Computed values

| Crystal | Space group | Case | Theory | Remark | Result |
|---|---|---|---|---|---|
| bare rutile SnO2(110) | - | ordered monolayer of the phosphonic acid C12H24F3O3P (R-PO(OH)2 → RPO3H* + H*, R = 12,12,12-trifluorododecyl, H* on a surface anion), surface density 3.11 molecules per nm², 2 in each cell | BEEF-vdW on rev-vdW-DF2 geometries | this kind of calculation missed its lab check; sensitive to the slab's thickness; such changes were mostly too negative; a proton has passed between the heads, so the equation gives their average form | work function shift ΔΦ on coating (vacuum-level step, excluding band bending) -0.69 eV |
| the gas-phase ligand exchange Ir(Me-amd)(CO)2 + AlCl3 → IrCl(CO)2 + Al(Me-amd)Cl2 | - | Me-amd: N,N'-dimethylacetamidinate | PW6B95-D3(BJ)//ωB97X-D3(BJ) | not checked against measurements | ΔHTS (298 K, singlet, step 1 of 2, vs. separated reactants) -118.2 kJ mol⁻¹ |
| GaN(10-10), with one NH2 on each top Ga and one H on each top N, after replacing 4.1 NH2 per nm² by F | - | 0.99 nm² cell | RPBE//r²SCAN+rVV10 | - | ΔV_vac relative to the unmodified surface, referenced to the bulk-like potential in the slab interior 1.46 eV |
| O vacancy with added NH near the interface of amorphous La2O3 on amorphous SiO2 | - | 0.5 Å from interface 1 on the amorphous La2O3 side | HSE06 | one site in one model; the passivant doesn't stay bonded at the defect; includes a wider rearrangement of the stack; its depth differs with its charge; not checked against measurements | Eb(NH) (free-radical reference, EF = E_CBM of a-La2O3, positive if bound) 7.15 eV |
| step ZrBr4* + AlI2* → AlBrI2* + ZrBr3* on ZrAl3(110) (D0_23 structure, Al-terminated) | - | - | harmonic transition-state theory on optB88-vdW//rev-vdW-DF2 | the same calculation in rev-vdW-DF2 missed its lab check on barriers; further bonds break past the saddle | log10 of the forward rate constant in s⁻¹ at 200 °C, per site at unit coverages 5.6; log10 of the forward rate constant in s⁻¹ at 300 °C, per site at unit coverages 6.8; log10 of the forward rate constant in s⁻¹ at 400 °C, per site at unit coverages 7.7; 300 °C reverse rate constant per site at unit coverages, log10(k/s⁻¹) 10.3 |
| one Cs adatom on free-standing monolayer 1H-MoS2 with a pore made by emptying the three S columns around one ring | - | - | rev-vdW-DF2 on r²SCAN+rVV10 geometries | not checked against measurements | energy barrier for passing through the monolayer from the landing site 6.13 eV |
| cubic Al4Sb3As | P-43m, cubic | Ni interstitial, chemically ordered alloy | HSE06 | a lower state may be missing; this method missed its lab check | most positive stable charge state 1 e; minimum stable charge q_min 0.00 e |
| Ge | - | substitutional P adjacent to substitutional C, total spin moment of 0 μB in the +1 charge state and 1 μB in the 0 charge state | HISS | a lower electronic state was found; the pair isn't bound at some charges; one vibration describes it poorly; such barriers missed their lab check, and real ones can be far lower | Eb,p (classical, CC diagram, q = 0 before capture) 0.22 eV |
| the reaction CH2NH2* → CH2NH* + H* on Si/Ti-terminated Ti5Si3(0001) | - | - | harmonic transition-state theory on rev-vdW-DF2 | this method missed its lab check on barriers; the program warned about an electronic state | log₁₀ of the forward rate constant kf (s⁻¹) at 200 °C 2.1; log₁₀ of the forward rate constant kf (s⁻¹) at 300 °C 4.0; log₁₀ of the forward rate constant kf (s⁻¹) at 400 °C 5.5; 300 °C reverse rate constant per site at unit coverages, log10(k/s⁻¹) -5.4 |
| amorphous 1:4:1 indium-gallium-zinc oxide | - | O atom (bonded to 1 In and 2 Ga at 1.85 to 2.11 Å) (the higher in coupling of 2 such), non-defective cell, melt-quench realization 7 | LAK on r²SCAN geometries | such values missed their lab check; a learned potential made the glass | C_Q(¹⁷O) 5.18 MHz |
| In replacing P near the interface between pseudomorphic In0.5Ga0.5As and the InP(001) substrate | - | 5.2-Å depth into InP relative to interface 1, bonded to 4 In atoms | HSE06 | one site in one model | spin-only total magnetic moment of the supercell, charge state +1 3 μB; d(In–In), shortest bond of the In atom, q = +1 2.845 Å; partial charge of the indium atom from intrinsic atomic orbitals, charge state +1 -0.04 e; maximum Hirshfeld spin moment on a single atom (In), charge state +1 0.84 μB |
| the reactant complex of the gas-phase ligand exchange HfF4 + SiCl(CH3)3 → HfClF3 + SiF(CH3)3 | - | singlet | PW6B95-D3(BJ)//ωB97X-D3(BJ) | not checked against measurements | relative enthalpy at 298 K (vs. separated reactants) -43.4 kJ mol⁻¹ |